First-principles data

crystal & space group & functional & formation energy per atom [eV/atom] \\
\hline
SrPb2S3 & C2/m & r²SCAN+rVV10 & -1.3 \\
ScOF & P42/m & r²SCAN+rVV10 & -4.1 \\